Computed values

We ran Stillinger-Weber (force field) on CdHgZn2Te4 (Cm) and found that its lowest zone-center optical phonon frequency (negative if imaginary) is 47.06 cm-1.
When AgInCl4 (I-4) (at 6 GPa) is calculated with DFT-LDA (remark: doubtful: it relaxed to a cell whose proportions differ from the given one's by over 8%; without LO-TO splitting), the highest Γ-point phonon frequency is 341 cm-1.
When HfNb2Mo3 (Amm2) is calculated with PET-MAD-S 1.6 (machine-learned potential), the lowest zone-center optical phonon frequency (negative if imaginary) is 101.3 cm-1.
We ran GGA-PBEsol on NbTi3Ge2 (I4mm) (remark: without LO-TO splitting) and found that its highest Γ-point phonon frequency is 355 cm-1.
When RbHgScF6 (P312) (-2.4% uniaxial strain along [11-20]) is calculated with SOGGA11-X, the calculated direct band gap is 7.731 eV.
When Hg2SnSiP4 (I-4) is calculated with r²SCAN, the unit cell dimension a is 5.781 Å, the unit-cell parameter c is 11.12 Å, the crystallographic density Dx is 6.002 g cm⁻³ and the ⟨dNN⟩ is 2.370 Å.
When YSeCl (F-43m) is calculated with rSCAN, the calculated E_gap is 2.83 eV.
We ran MS-B86bl on In3Al3P5N (P3m1) and found that its ΔHf is -0.35 eV per atom.
We ran rSCAN on TaNb3C4 (Pm-3m) and found that its DOS within ~0.2 eV of EF is 0.352 states/eV per atom.
We ran GGA-PBEsol on Mg4Pd3AuAl2 (C2) and found that its bulk modulus is 91 GPa.
When ZnAl3 (C2/m) is calculated with BLYP, the DOS within ~0.2 eV of EF is 0.394 states/eV per atom and the Fermi velocity averaged over the Fermi surface is 12.44 10⁵ m/s.
When ZrIn2Ga (P4/mmm) is calculated with r²SCAN, the product of resistivity and electron mean free path in the ab plane is 13.94 10⁻¹⁶ Ω m² and the ρλ figure of merit for c-axis transport is 13.72 10⁻¹⁶ Ω m².
When YTiSi (P4/nmm) is calculated with vdW-DF-cx, the DOS within ~0.4 eV of EF is 1.100 states/eV per atom.
We ran PET-OMAD-S (machine-learned potential) on Li3YSc2S3Te3 (P31m) (-1.6% biaxial strain in the (10-10) plane) (remark: without LO-TO splitting) and found that its highest Γ-point phonon frequency is 408 cm-1.
We ran HSE06+D3(BJ) on SnGe2S5Te (P1) and found that its calculated direct band gap is 1.153 eV.
We ran r²SCAN on pyrochlore Sc2Si2O7 (-3% biaxial strain in the (111) plane, other dimensions held) and found that its ⟨dNN⟩ is 1.801 Å, its shortest center-to-vertex distance in the O coordination polyhedron is 1.729 Å and its maximum distance from O to its first-shell neighbors is 1.982 Å.